crystal & symmetry & system & method & remark & result \\
\hline
Ti$_{9}$C$_{4}$ & #157 & compare: mixture & LDA against the same mixture relaxed again & - & energy in LDA above the mixture of its competing phases 68 meV per atom \\
B1 KI(100) on top of cubic antiperovskite K$_{3}$AuO(110) & - & - & r2SCAN+rVV10 & - & work of separation 0.273 J/m²; shortest distance across 2.66 Å; interface dipole 1.48 eV \\
hexagonal Li$_{3}$P(0001)/hexagonal SrCuAs(0001) junction & - & - & r2SCAN+rVV10 with HSE06 band edges & - & valence offset (film less substrate) -1.41 eV; conduction offset (film less substrate) -0.645 eV \\
Ta3Re2CoSi2B & P-62m & (20-21) surface & DFT-r2SCAN & - & surface energy 2.76 J/m2 \\
rutile-type RuO$_{2}$(100)/TiO$_{2}$(100) [P4$_{2}$/mnm] stack, coincidence cell 3 & - & - & r2SCAN+rVV10 with HSE06 band edges & this method failed a lab check: a barrier's change between two metals on one substrate & electron barrier 1.61 eV; hole barrier 1.77 eV \\
Nb2GaN & P63/mmc & - & DFT-r2SCAN & - & bulk modulus 212 GPa \\
cubic CoGa(110) on top of hexagonal CdSe(11-20) & - & - & r2SCAN+rVV10 & - & shortest distance across 2.44 Å; interface dipole 0.456 eV \\
ζ-Fe2N-type W$_{2}$C(010) on top of cubic BAs(110) & - & - & r2SCAN+rVV10 & this method failed a lab check: work of separation & work of separation 3.82 J/m² \\
Fm-3m TiN(100) on P63/mmc Tm(0001) & - & - & r2SCAN+rVV10 & - & work of separation 2.64 J/m²; shortest distance across 2.31 Å; contact potential -0.560 eV \\
Y2O2(O2) & P3121 & - & DFT-r2SCAN & - & formation energy -3.23 eV/atom \\
F-43m BeSe(110) on Ima2 Ca2Al2O5(010) & - & - & r2SCAN+rVV10 & - & work of separation 1.67 J/m²; shortest distance across 1.50 Å; interface dipole 1.42 eV \\
Y$_{3}$CoNi$_{2}$Al$_{3}$ & #189 & - & DFT-PBEsol & - & formation energy -0.55 eV/atom \\
Os/Ga$_{2}$AsSb(110) & - & - & DFT-r2SCAN & - & interface energy 1.40 J/m² \\
trigonal MgI$_{2}$(0001) on top of ε-GaSe(0001) & - & - & r2SCAN+rVV10 & - & work of separation 0.170 J/m²; shortest distance across 3.85 Å; interface dipole -0.121 eV \\
Sr$_{2}$Al$_{2}$SiO$_{7}$ & #113 & - & DFT-r2SCAN & - & bulk modulus 109 GPa \\
hexagonal Mg(0001) on top of tetragonal FePd(001), coincidence cell 3 & - & - & r2SCAN+rVV10 & - & work of separation 2.96 J/m²; shortest distance across 2.58 Å; contact potential -0.797 eV \\